DFT results

- 4H-SiC (P63mc, hexagonal), carbon on the silicon site adjacent to an interstitial hydrogen atom, 4H polytype, charge 0, spin 1/2, on the hexagonal site of Si, about Cs symmetry, nucleus: C with 1 C at 1.57 Å and 3 Si at 1.91 to 2.00 Å, 1.57 Å from the atom with the most spin: r2SCAN on HSE06 geometries net spin within the atom's Voronoi cell -0.004 electrons
- wurtzite GaN (P63mc, hexagonal), copper on the gallium site, charge +1, spin 3/2, about C3v symmetry, nucleus: Ga with 4 N at 1.94 to 1.96 Å, 6.37 Å from the atom with the most spin, mean of 6 alike: PBEsol on HSE06 geometries net spin within the atom's Voronoi cell 0.001 electrons
- diamond cubic Si (Fd-3m), C on Si's site next to interstitial F, charge 0, spin 1/2, about Cs symmetry, nucleus: Si with 4 Si at 2.33 to 2.39 Å, 2.39 Å from the atom with the most spin, mean of 2 alike: PBEsol on HSE06 geometries (remark: this charge is never the stable one; probably depends on the cell's size) net spin within the atom's Voronoi cell 0.034 electrons
- InGaZnO4 (P2/m), Hf on In's site next to a vacancy of Ga, Ga and Zn ordered in rows, charge -1, spin 1/2, on the In site with 6 O at a mean 2.19 Å, about C1 symmetry, nucleus: Zn with 4 O at 1.95 to 2.00 Å, 1.96 Å from the atom with the most spin, the higher in isotropic coupling's size of 2 such: DD-PBE0 on HSE06 geometries net spin within the atom's Voronoi cell 0.008 electrons
- ferroelectric orthorhombic HfO2, silicon on the hafnium site, charge +1, spin 1/2, about C1 symmetry, nucleus: Hf with 7 O at 2.10 to 2.24 Å, 3.62 Å from the atom with the most spin: hybrid DFT (HSE06) (remark: the electron may be partly the host's own) net spin within the atom's Voronoi cell -0.001 electrons, d-orbital spin population in the atom's PAW sphere -0.001 electrons
- diamond-cubic Ge, substitutional boron adjacent to the vacancy, at the measured lattice, charge 0, spin 1/2, about Cs symmetry, nucleus: Ge with 4 Ge at 2.45 to 2.47 Å, 2.47 Å from the atom with the most spin, mean of 2 alike: r2SCAN on HSE06 geometries (remark: sensitive to the k-mesh) net spin within the atom's Voronoi cell 0.044 electrons
- α-quartz SiO2, aluminum on the silicon site adjacent to nitrogen on the oxygen site, charge +1, spin 1/2, about C1 symmetry, nucleus: N with 1 O at 1.34 Å, 1 Si at 1.82 Å and 1 Al at 1.92 Å, part of the defect and with the most spin: r2SCAN on HSE06 geometries net spin within the atom's Voronoi cell 0.659 electrons
- monoclinic ZrO2 (P21/c), interstitial H, charge 0, spin 1/2, about C1 symmetry, nucleus: O with 4 Zr at 2.15 to 2.29 Å, 2.15 Å from the atom with the most spin: r2SCAN on HSE06 geometries (remark: this charge is never the stable one) net spin within the atom's Voronoi cell 0.069 electrons